DFT results

formula; space group; case; theory; remark; result
Ti10CdIn; C2/m; -3% uniaxial strain along [100]; DFT (r2SCAN); without LO-TO splitting; ω_max(Γ) 268 cm-1
KCs2OI; P4/mmm; -; DFT (LDA); -; V/N 33.4 Å³/atom
ordered PbHf0.5Ti0.5Se3; P-1; -; PET-MAD-S 1.6 (machine-learned potential); -; Debye temperature from elastic constants 149.1 K
Zn2MgSe3; P31m; -; PET-OMAD-S+D3(BJ) (machine-learned potential); -; "shear modulus (VRH average) 19.97 GPa; Young's modulus E in the Hill approximation 53.98 GPa; elastic stiffness c11 89.06 GPa; elastic stiffness c12 50.40 GPa; elastic stiffness c13 40.28 GPa; elastic stiffness c33 104.1 GPa"
Cd2HgZnSe4; P3m1; -; Stillinger-Weber (force field); -; V/N 26.4 Å³/atom
YLa5O9; P31m; -; OFR2; -; enthalpy of formation -3.57 eV atom⁻¹
TcKRb2O4; I-4; at p = 10 GPa; DFT (PBEsol); doubtful; ε_s 6.9
Mg2SeTe; P3m1; +4.5% shear strain between [0001] and [1-100]; PET-MAD-S 1.6 (machine-learned potential); -; "strain energy 2.176 meV atom⁻¹; τ_shear 0.538 GPa"